First-principles data

According to r2SCAN ΔSCF on r2SCAN+rVV10 geometries, a surface Co atom (bonded to H and 7 Si, and to B of the adsorbate; 0.4 Å below the adsorbate-free surface's top heavy atom) beside reacted B2H6 (split into B2H5 (on Co and Si) and H (on Co)) on bare CoSi2(111), ending in a Si-Co-Si trilayer (coverage 0.91 per nm²) (remark: its lab check passed, but had no case like this; other products may be lower) has a core-level Co 2p3/2 binding-energy shift (relative to the substrate's own line) of 0.02 eV, an initial-state part of the Co 2p3/2 shift (relative to the substrate's own line) of 0.20 eV and a final-state (screening) part of the Co 2p3/2 shift (relative to the substrate's own line) of -0.18 eV.
According to r2SCAN ΔSCF on r2SCAN+rVV10 geometries, a surface Co atom (bonded to 9 Co, and to Si of the adsorbate; 0.1 Å below the adsorbate-free surface's top heavy atom) beside reacted Si2Cl6 (split into Cl3Si2 (on Co) and 3 × Cl (on Co)) on bare Co(0001) (coverage 1.19 per nm²) (remark: its lab check passed, but had no case like this; other products may be lower; about the mean of a spin-split line) has a core-level Co 2p3/2 binding-energy shift (relative to the substrate's own line) of 0.00 eV, an initial-state part of the Co 2p3/2 shift (relative to the substrate's own line) of -0.11 eV and a final-state (screening) part of the Co 2p3/2 shift (relative to the substrate's own line) of 0.11 eV.